According to HSE06, a neutral O vacancy (site 3 of 5) in MgV4O10 (space group P-1) (30-atom cell, from the pure elements) has a defect formation enthalpy ΔH_f of 4.02 eV.
According to r2SCAN, neutral Vac_{Ag} (site 1 of 2) in PdAu₁₂Ag₃ (space group P4/mmm, no. 123) (32-atom cell, chemical potentials of the pure elements) has a defect formation enthalpy ΔH_f of 0.64 eV.
According to r2SCAN, neutral Rh_{Mn} (site 3 of 3) in La₂Mn₃RhP₄ (space group P-4m2, no. 115) (30-atom cell, chemical potentials of the pure elements) (remark: doubtful: the cells may be in different spin or electronic states, so their differences needn't come from the stated change) has a defect formation enthalpy ΔH_f of -2.36 eV.
According to HSE06, neutral Zn_{Ga} in Zn₃GaAlN₄ (space group Cc, no. 9) (36-atom cell, chemical potentials of the pure elements) (remark: doubtful: it includes the strain energy of another functional's geometry) has a defect formation enthalpy ΔH_f of 2.33 eV.
At the SOGGA level, neutral Vac_{Rb} in Rb₂SiH₅F (space group I4mm, no. 107) (36-atom cell, chemical potentials of the pure elements) shows a defect formation enthalpy ΔH_f of 3.38 eV.
According to PBEsol, neutral Nᵢ in Pt₅CuP (space group P4/mmm, no. 123) (28-atom cell, chemical potentials of the pure elements) has a defect formation enthalpy ΔH_f of 2.07 eV.
At the r2SCAN+D3(BJ) level, neutral Vac_{In} in a sheet of InSbSSe₂ (35-atom cell, chemical potentials of the pure elements) (remark: doubtful: it includes the strain energy of another functional's geometry) shows a defect formation enthalpy ΔH_f of 3.94 eV.
According to r2SCAN+D3(BJ)+SOC, a neutral Ga vacancy (5-fold site) in YSc5Ga2N8 (space group Cm) (48-atom cell, from the pure elements) has a defect formation enthalpy ΔH_f of 5.65 eV.
According to optB88-vdW, neutral Vac_{Zr} in ZrPd₆Zn (space group P4/mmm, no. 123) (32-atom cell, chemical potentials of the pure elements) (remark: doubtful: it includes the strain energy of another functional's geometry) has a defect formation enthalpy ΔH_f of 4.87 eV.
At the PET-MAD-S 1.6 (machine-learned potential) level, a neutral Nb-on-Si antisite (10-fold site) in Ti2NbSi6 (space group C222) (36-atom cell, from the pure elements) shows a defect formation enthalpy ΔH_f of 1.55 eV.
At the HSE06 level, neutral Ga_{Sb} (site 2 of 7) in Ga₆AlSb₇ (space group P1, no. 1) (28-atom cell, chemical potentials of the pure elements) (remark: doubtful: it includes the strain energy of another functional's geometry) shows a defect formation enthalpy ΔH_f of 1.88 eV.
According to r2SCAN, neutral W_{Se} (site 3 of 6) in a sheet of PdZrWSe₆ (27-atom cell, chemical potentials of the pure elements) has a defect formation enthalpy ΔH_f of 2.73 eV.
At the PET-MAD-S 1.6 (machine-learned potential) level, a neutral Rh vacancy (4-fold site) in SrRh2Zn2 (space group I4/mmm) (30-atom cell, from the pure elements) shows a defect formation enthalpy ΔH_f of 0.54 eV.
According to PBEsol, a neutral Ca vacancy (site 2 of 2) in Ca3Pd4Al4 (space group I-42m) (33-atom cell, from the pure elements) has a defect formation enthalpy ΔH_f of 2.71 eV.
At the PBEsol level, neutral Hᵢ in Ta₁₃W₃ (space group Amm2, no. 38) (W-rich case, periodic cell with 32 atoms) shows a defect formation enthalpy ΔH_f of -0.56 eV.
According to PBEsol, a neutral Ga vacancy (site 1 of 3) in Ga3AlAs2Sb2 (space group P1) (32-atom cell, from the pure elements) has a defect formation enthalpy ΔH_f of 2.57 eV.
According to r2SCAN+D3(BJ)-ATM, neutral Ga_{Al} (site 3 of 7) in GaAl₇As₄Sb₄ (space group R3m, no. 160) (48-atom cell, chemical potentials of the pure elements) (remark: doubtful: it includes the strain energy of another functional's geometry) has a defect formation enthalpy ΔH_f of 0.11 eV.
According to HSE06, neutral Niᵢ in Ni₅Ge₃ (space group P6₃/mcm, no. 193) (Ni-rich case, periodic cell with 32 atoms) (remark: doubtful: it includes the strain energy of another functional's geometry) has a defect formation enthalpy ΔH_f of 0.26 eV.
At the PBEsol level, neutral Vac_{O} (4-fold site) in Sr₃Sc₂Cu₂O₅Se₂ (space group I4/mmm, no. 139) (28-atom cell, chemical potentials of the pure elements) shows a defect formation enthalpy ΔH_f of 6.35 eV.
According to mBEEF, neutral Hg_{Cu} in CuHgF₅ (space group P-1, no. 2) (28-atom cell, chemical potentials of the pure elements) (remark: doubtful: it includes the strain energy of another functional's geometry) has a defect formation enthalpy ΔH_f of 2.54 eV.
According to PBEsol, a neutral Sc vacancy in ScZn2 (space group P-62m) (27-atom cell, Sc-rich) has a defect formation enthalpy ΔH_f of 2.67 eV.
According to PBEsol, neutral Vac_{N} (site 2 of 3) in ScGa₃Al₂N₆ (space group P-4m2, no. 115) (48-atom cell, chemical potentials of the pure elements) has a defect formation enthalpy ΔH_f of 4.47 eV.
At the AM05 level, neutral Au_{Cd} in RbAuCdS₂ (space group Pcca, no. 54) (40-atom cell, chemical potentials of the pure elements) (remark: doubtful: it includes the strain energy of another functional's geometry) shows a defect formation enthalpy ΔH_f of 2.14 eV.
At the HSE06 level, a neutral Mg-on-La antisite in MgLa2VO6 (space group R-3) (30-atom cell, from the pure elements) (remark: doubtful: it includes the strain energy of another functional's geometry) shows a defect formation enthalpy ΔH_f of 4.41 eV.